Calculated properties

## wurtzite GaN in P63mc, hexagonal, Fe(Ga)–O(N) complex, charge 0, spin 2, about Cs symmetry, nucleus: N with 3 Ga at 1.90 to 1.92 Å and 1 Fe at 2.07 Å, 2.07 Å from the atom with the most spin
hybrid DFT (HSE06) results
principal ¹⁴N hyperfine value (smallest in size): 2.15 MHz
principal ¹⁴N hyperfine value (middle in size): 2.89 MHz
principal ¹⁴N hyperfine value (largest in size): 4.30 MHz
core-polarization part of the isotropic ¹⁴N hyperfine coupling: -0.39 MHz

## Ge-I, Bi(Ge)–S(Ge) complex, overall spin moment 1 μB when the defect charge is 0, 0 μB when it is -1
DD-r2SCAN results
remark: it has rearranged away from the named sites; one charge is never the lowest (negative U); such values missed their lab check
relaxation energy (charge 0, from the geometry of charge -1): 0.31 eV
Huang Rhys factor (charge 0, from the geometry of charge -1): 53
effective phonon energy (charge 0, along the 0/-1 configuration coordinate): 6 meV
effective phonon energy (charge -1, along the 0/-1 configuration coordinate): 12 meV
emission width at 0 K (hole capture at charge -1): 0.11 eV

## gas-phase reaction CH3CH2N(CH3)CH3 → N(CH3)2 + C2H5
r2SCAN+rVV10//PBE0-D3(BJ) results
reaction enthalpy at 298 K: 286.6 kJ/mol

## an uncharged 180° domain wall in an SnS-type monolayer of PbGeS2 (Ge and S above, Pb and S below), started on a row with a lower metal, two walls per 6 cells
DFT (PBEsol) results
remark: not checked against measurements; the wall may be at a saddle, and functionals differ widely
wall energy (negative if stripes are preferred): 41.36 meV/Å
peak polar displacement between the walls as a share of the uniform layer's: 1.03

## amorphous indium-zinc oxide (1:3 In:Zn), Zn atom (bonded to 4 O; 3.08 Å from the defect) at an O vacancy with one H 2.5 Å away (charge -1; as H on metal; the missing O was bonded to 1 In and 3 Zn; the metals nearest to the vacant site are Zn at 1.5 Å, Zn at 1.7 Å, In at 2.1 Å, Zn at 2.1 Å and Zn at 3.1 Å)
HSE06 on r2SCAN geometries results
remark: such values missed their lab check; a learned potential made the glass; it may ionize in a larger cell; metals trap two of the electrons, and in HSE06 such forms are almost never as stable as charge +1
quadrupole coupling C_Q of ⁶⁷Zn: -16.8 MHz

## beta-Si3N4 in P63/m, B on Si's site next to Mg on Si's site, charge 0, spin 1/2, about C1 symmetry, nucleus: Si with 4 N at 1.63 to 2.03 Å, 2.74 Å from the atom with the most spin
DD-PBE0 on HSE06 geometries results
net spin on the atom (in its Voronoi cell): 0.022 electrons

## subsurface interstitial C under the Mo(111) surface, 1.9 C atoms/nm², most stable site 2.15 to 4.3 Å deep
rev-vdW-DF2 results
largest displacement of a host atom: 0.50 Å
strain energy of the host lattice: 1.55 eV

## O vacancy with 2 N in place of 2 O beside it near the interface of amorphous SiO2 on amorphous InGaZnO4, 3.3 angstroms inside the InGaZnO4 (amorphous) from interface 1
hybrid DFT (HSE06) results
remark: one site in one model
net spin moment (charge state +1): 1 μB
largest Hirshfeld spin of one atom, on N (charge state +1): 0.73 μB

## Si(OH)3-OH + H2O (NH3-assisted) in water, Si-O bond cleavage, with 3 extra explicit water molecules and 1 M etchant, via an associative route
LC-ωPBE-D3(BJ)/SMD//B3LYP-D4 results
remark: this method missed its lab check
Gibbs energy barrier at 25 °C (largest rise from the reactants or any minimum reached first): 65.3 kJ/mol
log10 of the Eyring rate per bond in s⁻¹ (25 °C, 1 mol/L of etchant): 1.4

## wurtzite GaN alloyed with Be and Si at 16.7% and 16.7% of the cation sites, respectively, stress-free, single Ga32Be8Si8N48 special quasirandom structure, lowest-barrier path found without constraints for polarization reversal in 48 formula units
DFT-LDA results
remark: not checked against measurements
switching barrier: 105.2 meV per formula unit

## hydroxylated monoclinic ZrO2(-111) surface (4.5 bridging OH/nm²), O atom (bonded to N, and to Zr of the surface) of intact adsorbed N2O, 0.75 nm⁻² coverage
PBEsol ΔSCF on r2SCAN+rVV10 geometries results
remark: not checked against measurements; less sure, as electrons probably drifted into a level that the hole pulls down
core-level O 1s binding-energy shift (relative to O bonded to N in gaseous N2O): -1.41 eV

## a-InGaZnO4 (6.9 OH/nm²), band of the bend of OH bonded to Ga and In (the 4th highest in wavenumber of 4 such; one mode per cell) at the reacting site before the step O-H* + WF6 → O-WF5* + HF, lateral cell size 1.2 nm²
DFT (PBEsol) results
remark: not checked against measurements; one small patch, and a learned potential made the glass; less sure, as it couples to atoms that were held; rough, from few k-points
infrared intensity (per cell, summed over both in-plane directions): 52 km/mol